Calculated properties

r²SCAN run on hexagonal Zr4AuHgC2 (#187) finished: density = 9.326 g/cm³, mean distance to the nearest neighbour = 2.490 Å, lattice constant a = 3.347 Å, lattice constant c = 14.44 Å, mean distance from the Zr site to its 3 nearest neighbours = 2.315 Å
GGA-PBEsol run on monoclinic Ca2NiI (#11) finished: density = 4.093 g/cm³, mean distance to the nearest neighbour = 2.857 Å, lattice constant a = 6.070 Å, lattice constant b = 4.056 Å, lattice constant c = 8.914 Å, β of the conventional cell = 100.7 °
HSE run on tetragonal Sr2YO3F (#129) finished: density = 4.594 g/cm³, mean distance to the nearest neighbour = 2.256 Å, lattice constant a = 4.298 Å, lattice constant c = 12.96 Å, mean distance from the Y site to its 5 nearest neighbours = 2.171 Å
GGA-PBEsol run on simple cubic Bi (Pm-3m) finished: density = 10.37 g/cm³, mean distance to the nearest neighbour = 3.223 Å, lattice constant a = 3.223 Å, mean distance from the Bi site to its 6 nearest neighbours = 3.223 Å [experiment: Bi (trigonal, R-3m): density = 9.75 g/cm³ (298 K)]
GGA-PBEsol run on UAuCu4 (F-43m), +1.6% uniaxial strain along [001] (remark: not the ground state) finished: density = 13.18 g/cm³, mean distance to the nearest neighbour = 2.596 Å, shortest distance from U to its first shell of neighbours = 2.905 Å, longest distance from U to its first shell of neighbours = 3.044 Å, mean transverse strain = -0.510 %
r²SCAN run on tetragonal TaCdCu (#129) finished: density = 11.83 g/cm³, mean distance to the nearest neighbour = 2.754 Å, lattice constant a = 2.867 Å, lattice constant c = 12.19 Å, mean distance from the Cd site to its 12 nearest neighbours = 2.939 Å
r²SCAN run on orthorhombic Sc4Bi3Se (#65), Immm order with 42% unlike pairs finished: density = 7.203 g/cm³, mean distance to the nearest neighbour = 2.909 Å, lattice constant a = 8.343 Å, lattice constant b = 11.77 Å, lattice constant c = 4.158 Å
GGA-PBEsol run on tetragonal Mn4Pd4Ni (#139) finished: density = 9.477 g/cm³, mean distance to the nearest neighbour = 2.629 Å, lattice constant a = 8.018 Å, lattice constant c = 3.838 Å, mean distance from the Mn site to its 12 nearest neighbours = 2.705 Å
r²SCAN+D3(BJ) run on monoclinic HfSn3TeS7 (#6) finished: density = 5.036 g/cm³, mean distance to the nearest neighbour = 2.574 Å, lattice constant a = 8.935 Å, lattice constant b = 3.655 Å, lattice constant c = 8.963 Å, β of the conventional cell = 92.78 °
r²SCAN run on TaNi (Pm-3m) finished: density = 13.95 g/cm³, mean distance to the nearest neighbour = 2.646 Å, lattice constant a = 3.056 Å, mean distance from the Ni site to its 8 nearest neighbours = 2.646 Å
r²SCAN run on monoclinic LiScNbCoCu2Al3 (#6) finished: density = 5.035 g/cm³, mean distance to the nearest neighbour = 2.479 Å, lattice constant a = 6.207 Å, lattice constant b = 3.858 Å, lattice constant c = 6.352 Å, β of the conventional cell = 116.8 °
GGA-PBEsol run on trigonal MgHgBeS3 (#156) finished: density = 4.462 g/cm³, mean distance to the nearest neighbour = 2.293 Å, lattice constant a = 3.823 Å, lattice constant c = 19.42 Å, mean distance from the Be site to its 4 nearest neighbours = 2.233 Å
GGA-PBEsol run on orthorhombic InBi2Se4 (#55) finished: density = 7.600 g/cm³, mean distance to the nearest neighbour = 2.810 Å, lattice constant a = 7.237 Å, lattice constant b = 11.53 Å, lattice constant c = 4.444 Å, mean distance from the Se site to its first shell of neighbours = 2.937 Å
GGA-PBEsol run on rhombohedral ordered SnS0.25Te0.75 (#160) finished: density = 6.144 g/cm³, mean distance to the nearest neighbour = 2.882 Å, lattice constant a = 8.711 Å, lattice constant c = 10.98 Å, mean distance from the Sn site to its first shell of neighbours = 2.968 Å
r²SCAN run on orthorhombic SrCa3Ir2Ag2N2 (#53) finished: density = 6.932 g/cm³, mean distance to the nearest neighbour = 2.410 Å, lattice constant a = 7.537 Å, lattice constant b = 7.277 Å, lattice constant c = 7.302 Å
rev-vdW-DF2 run on tetragonal CuSn3O4 (#99) finished: density = 5.991 g/cm³, mean distance to the nearest neighbour = 2.136 Å, lattice constant a = 3.844 Å, lattice constant c = 9.073 Å, mean distance from the Cu site to its 4 nearest neighbours = 1.954 Å
r²SCAN+rVV10 run on In2Ge3S3Te3 (R3m) finished: density = 5.580 g/cm³, mean distance to the nearest neighbour = 2.693 Å, lattice constant a = 3.987 Å, lattice constant c = 60.08 Å, mean distance from the In site to its first shell of neighbours = 2.827 Å
HSE06+D3 run on cubic silicon tetrahydride (#217) finished: density = 0.758 g/cm³, mean distance to the nearest neighbour = 1.481 Å, mean distance from the H site to its first shell of neighbours = 1.481 Å
GGA-PBEsol run on trigonal In2GaAlAs4 (#156) finished: density = 5.099 g/cm³, mean distance to the nearest neighbour = 2.518 Å, lattice constant a = 4.147 Å, lattice constant c = 13.69 Å, mean distance from the As site to its 4 nearest neighbours = 2.550 Å
r²SCAN run on Mg6Zn4CdSi (Cmmm) finished: density = 4.191 g/cm³, mean distance to the nearest neighbour = 2.796 Å, lattice constant a = 4.502 Å, lattice constant b = 13.56 Å, lattice constant c = 7.109 Å, mean distance from the Mg site to its 14 nearest neighbours = 3.062 Å
r²SCAN run on Si2GeC3 (Cm), Cm order with 36% unlike pairs finished: density = 4.206 g/cm³, mean distance to the nearest neighbour = 1.895 Å, lattice constant a = 31.18 Å, lattice constant b = 3.129 Å, lattice constant c = 5.417 Å, β of the conventional cell = 100.0 °
r²SCAN run on cubic Zr3As4 (#220) finished: density = 6.988 g/cm³, mean distance to the nearest neighbour = 2.788 Å, lattice constant a = 8.168 Å, mean distance from the As site to its 9 nearest neighbours = 2.911 Å
r²SCAN run on cubic metallic silver (#223) finished: density = 10.04 g/cm³, mean distance to the nearest neighbour = 2.690 Å, lattice constant a = 5.226 Å, mean distance from the Ag site to its first shell of neighbours = 3.011 Å [experiment: Ag (Fm-3m): density = 10490 kg/m³ (>99% pure)]
r²SCAN run on trigonal HfZrCu2Ga2 (#164) finished: density = 9.134 g/cm³, mean distance to the nearest neighbour = 2.571 Å